{"formula": "Sc4As3Te", "sg": "P63/mmc", "case": "P substituting for As (site 1 of 2), 1 in 18", "xc": "r2SCAN+rVV10", "density of states within about 0.4 eV of the Fermi level [states/eV per atom]": 0.298}
{"formula": "Pt6AuGa", "sg": "P4/mmm", "case": "Ag substituting for Au, 1 in 4", "xc": "DFT-r2SCAN", "substitution energy [eV]": -0.2}